Calculations on randomly placed Cl atoms on C sites in TaC (tantalum carbide) (Fm-3m, No. 225) (concentration 6% on the carbon sublattice, 2.9 per 100 sites overall) with r²SCAN on PBEsol geometries yield a density of states at the Fermi level of 0.32 states/(eV atom).

Calculations on a free-standing 0.6 nm diameter [2-1-10] nanowire of WC (tungsten carbide) (P-6m2, No. 187) (8 atoms/cell, cell formula W4C4) with PBEsol + non-self-consistent spin-orbit coupling on rescaled r²SCAN geometries yield a density of states at the Fermi level of 0.643 states/(eV atom).

With r²SCAN on PBEsol geometries, we obtain for randomly placed C atoms on N sites in TiN (titanium nitride) (Fm-3m, No. 225) (concentration 12% on the nitrogen sublattice, 5.8 per 100 sites overall) a density of states at the Fermi level of 0.37 states/(eV atom).

With RPBE on rescaled r²SCAN geometries, we obtain for a free-standing 1.49 nm thick (0001) film of Ru (ruthenium) (P6_3/mmc, No. 194) (thickness of 7 atomic planes) a density of states at the Fermi level of 1.11 states/(eV atom).

With PBEsol, we obtain for randomly placed Ni vacancies in NiSi2 (nickel disilicide) (Fm-3m, No. 225) (concentration 9% on the nickel sublattice, 2.9 per 100 sites overall) a density of states at the Fermi level of 0.32 states/(eV atom).

Calculations on a free-standing 0.55 nm diameter [110] nanowire of RuSi (ruthenium monosilicide) (Pm-3m, No. 221) (8 atoms/cell, cell formula Ru4Si4) with r2SCAN (remark: magnetic here, unlike the bulk, perhaps spuriously) yield a density of states at the Fermi level of 0.553 states/(eV atom).

Calculations on antisite disorder in RhAl (Pm-3m) (long-range order parameter 0.91, where 1 is ordered and 0 random) with r²SCAN on PBEsol geometries yield a density of states at the Fermi level of 0.32 states/(eV atom) and a per-atom energy increase over the pristine crystal of 0.123 eV atom⁻¹.

Calculations on a free-standing 1.35 nm diameter [100] nanowire of Cu (Fm-3m) (45 atoms per repeat) with r2SCAN yield a density of states at the Fermi level of 0.279 states/(eV atom).

Calculations on randomly placed interstitial H atoms in RuAl (ruthenium aluminide) (Pm-3m, No. 221) (2.8 defects per 100 lattice sites) with r²SCAN on PBEsol geometries yield a density of states at the Fermi level of 0.71 states/(eV atom).

With LDA on PBEsol geometries, we obtain for antisite disorder in Pd2Si (palladium silicide) (P-62m, No. 189) (chemical long-range order 0.90 on a scale from 0 for random to 1 for ordered) (remark: a cell changed shape, which a film might not allow) a density of states at the Fermi level of 0.22 states/(eV atom) and a per-atom energy increase over the pristine crystal of 0.075 eV atom⁻¹.

With PBEsol on rescaled r²SCAN geometries, we obtain for a free-standing 0.44 nm diameter [100] nanowire of TaAs (I41md) (3 atoms per repeat, as TaAs2) (remark: the relaxation wasn't fully converged) a density of states at the Fermi level of 0.702 states/(eV atom).

Calculations on a free-standing 0.89 nm thick (110) film of Mo (molybdenum) (Im-3m, No. 229) (thickness of 4 atomic planes) with PBEsol on rescaled r²SCAN geometries yield a density of states at the Fermi level of 0.899 states/(eV atom).

Calculations on randomly placed interstitial O atoms in Ni2Si (dinickel silicide) (Pnma, No. 62) (3.1 defects per 100 lattice sites) with PBEsol yield a density of states at the Fermi level of 0.42 states/(eV atom).

With RPBE on rescaled r²SCAN geometries, we obtain for a free-standing 0.57 nm thick (110) film of CuAl2 (copper dialuminide) (I4/mcm, No. 140) (5-layer slab, Al-terminated on both sides, outermost Al–Al interlayer spacing 1.35 Å before relaxation, ordered O adlayer on the top surface at 4.9 atoms/nm²) a DOS at E_F per conductor atom of 0.252 states/(eV atom).

With r2SCAN, we obtain for a free-standing 1.21 nm diameter [100] nanowire of CoSi (P213) (48 atoms per repeat, as Co24Si24) (remark: magnetic here, unlike the bulk, perhaps spuriously; functionals differ widely on its moments) a density of states at the Fermi level of 0.341 states/(eV atom).

Calculations on randomly placed Al atoms on Ti sites in Al3Ti (titanium trialuminide) (I4/mmm, No. 139) (tetragonal D022, Ti-site defect fraction 48%, equivalent to 12.0 in every 100 lattice sites) with PBEsol (remark: a cell changed shape, which a film might not allow) yield a density of states at the Fermi level of 0.44 states/(eV atom).